Calculated properties

Crystal; Space group; Theory; Remark; Formation enthalpy [eV atom⁻¹]
cubic TaTiMn4; F-43m, #216; PET-OMat-S (machine-learned potential); -; -0.28
orthorhombic Au3Si; Cmmm, #65; DFT-HSE06; doubtful: it includes the strain energy of another functional's geometry; 0.22
monoclinic SrGeSb2O8; C2/m, #12; DFT-PBEsol; -; -1.63
tetragonal CdSnGe2As4; I-4, #82; DFT (LDA); -; 0.09
NiGaF6; R-3; DFT-r2SCAN; -; -2.38
trigonal Pb4Si3C; P3m1, #156; PET-OMAD-S (machine-learned potential); -; 0.77
monoclinic AgPbAlTe3; Cm, #8; PET-OMat-S+D3(BJ) (machine-learned potential); -; -0.21
In2SnTe5; P1; DFT-PBEsol; -; -0.14